{"formula": "AuMg₄Ca₇O₁₂", "sg": "Cm, no. 8", "xc": "PBE0", "theoretical band gap [eV]": 3.0}